DFT results

With M06-2X, we obtain for monoclinic C5H10N2O6 [P2_1, monoclinic] (at 4 GPa) a computed lowest direct band-gap energy E_dir of 9.683 eV.
Calculations on trigonal AlS [P-3m1, trigonal] with r²SCAN+D3(BJ) yield a mean atomic volume of 21.8 A^3/atom.
With r²SCAN+SOC, we obtain for tetragonal GaInCu2Ag2Sc2 [P-4m2, tetragonal] a density of states within about 0.2 eV of the Fermi energy of 0.349 states/eV per atom.
With MACE-MPA-0 (machine-learned potential), we obtain for Ta7Ni [I4/mmm] a mean atomic volume of 17.2 A^3/atom.